Q: What does r2SCAN shifted to the HSE06 gap+SOC give for trigonal Pb<sub>2</sub>CdI<sub>6</sub> (P-31m, trigonal)?
A: The calculated absorption threshold measured from the band-gap energy is 0.04 eV, the direct absorption onset at α = 10 μm⁻¹ is 2.86 eV, the absorption coefficient at 589 nm from direct transitions is 0.00 per μm and the ideal solar cell efficiency η (thickness L = 0.5 μm, direct absorption) is 10.3 %.

Q: What does r2SCAN shifted to the HSE06 gap give for tetragonal Ag2EuSrTe2F2 (P4mm)?
A: The calculated absorption threshold measured from the band-gap energy is 0.65 eV, the direct absorption onset at α = 10 μm⁻¹ is 2.82 eV, the absorption coefficient at 589 nm from direct transitions is 0.22 per μm and the ideal solar cell efficiency η (thickness L = 0.5 μm, direct absorption) is 11.7 %.